Simulation summary

When an indium-for-zinc substitution in Ag4Zn (C2/m) (1 in 7) is calculated with r²SCAN, the energy of substitution is -0.02 eV. We ran HISS on a ScBi2AlO6(010) slab (P2_1/c) (11.2 Å film) and found that its ionization potential is 6.47 eV. When ordered HfZrMo0.75W0.25Ir (P-43m) is calculated with r2SCAN-L, the E_form is -0.54 eV/atom. When a neutral arsenic-on-lead antisite (3-fold site) in Pb2AsI (R3m) (28-atom cell) is calculated with r²SCAN, the electronic density of states near the Fermi level (within about 0.4 eV) is 0.175 states/eV per atom. We ran GGA-PBEsol on a FeCo2Al8(001) slab (Immm) (15.9 Å film) (remark: not the ground state) and found that its γ_surf is 1.88 J/m². We ran GGA-PBEsol on a SmPtSi(110) slab (I4_1md) (5.9 Å film) and found that its magnetization M is 1.93 μ_B/atom. When an indium-for-germanium substitution (9-fold site) in Y5Ge3 (Fmmm) (1 in 12) is calculated with HSE, the energy of substitution is 1.21 eV. When Tl2PtCl5Br (I4mm) is calculated with LDA (remark: doubtful: it includes the strain energy of another functional's geometry), the E_form is -0.95 eV/atom.